In2CaSb (P4/mmm) by DFT (PBEsol) -> formation energy -0.45 eV per atom
AlGaIn5Sb7 (R3m) by DFT (PBEsol) -> formation energy 0.01 eV per atom
ordered Ru2Si1.5Ge1.5 (C222) by DFT (LDA) (remark: doubtful: it includes the strain energy of another functional's geometry) -> formation energy -0.48 eV per atom
AlTaNb (P63/mmc) by DFT (PBEsol) -> formation energy -0.16 eV per atom
Au3Ag3La2Sr (P-62m) by hybrid DFT (HSE06) (remark: doubtful: it includes the strain energy of another functional's geometry) -> formation energy -0.54 eV per atom
NiTaHf2Si4 (Pmm2) by MS-PBEl (remark: doubtful: it includes the strain energy of another functional's geometry) -> formation energy -0.29 eV per atom
Pt4Ag2Se3S3 (P3m1) by DFT (PBEsol) -> formation energy -0.32 eV per atom
Fe3TiHfSb2 (R3m) by DFT (PBEsol) -> formation energy -0.46 eV per atom
Al3PSeS2 (Cm) by rev-vdW-DF2 -> formation energy -0.67 eV per atom
ordered HfS0.6Se1.2Te0.2 (P3m1) by hybrid DFT (HSE06) (remark: doubtful: it includes the strain energy of another functional's geometry) -> formation energy -1.53 eV per atom
ScMn2 (Fd-3m) by DFT (LDA) (remark: doubtful) -> formation energy -0.18 eV per atom
Sn4PbTe5 (R-3m) by vdW-DF (remark: doubtful: it includes the strain energy of another functional's geometry) -> formation energy -0.32 eV per atom
NpSb2 (neptunium diantimonide) (P4/nmm) by PET-OMat-S (machine-learned potential) (remark: not the ground state) -> formation energy -0.24 eV per atom
ordered PbSe0.5S1.5 (Pmc21) by DFT (r2SCAN) -> formation energy -0.41 eV per atom
SnGe12Si (R3m) by DFT (r2SCAN) -> formation energy 0.03 eV per atom
Tl2PdF6 (P-3m1) by DFT (PBEsol) -> formation energy -1.59 eV per atom
CuRh2NbTi (Ama2) by GAM -> formation energy -0.12 eV per atom
SnInCu2 (Amm2) by hybrid DFT (HSE06) (remark: doubtful: it includes the strain energy of another functional's geometry) -> formation energy 0.01 eV per atom
Tl2Cu2HfSe4 (C2/m) by DFT (r2SCAN) -> formation energy -0.78 eV per atom
BiSb3As4S4 (Cm) by PET-MAD-S 1.6+D3(BJ) (machine-learned potential) -> formation energy -0.13 eV per atom
Al2ZnSiN4 (I-42m) by PET-MAD-S 1.6 (machine-learned potential) -> formation energy -1.33 eV per atom
PtHf4Se5Te5 (P3m1) by rev-vdW-DF2 -> formation energy -0.92 eV per atom
Sn2In6Ba (P4/mmm) by r2SCAN+SOC -> formation energy -0.18 eV per atom
BaS6 (C2/c) by vdW-DF2 (remark: doubtful: it includes the strain energy of another functional's geometry) -> formation energy -0.76 eV per atom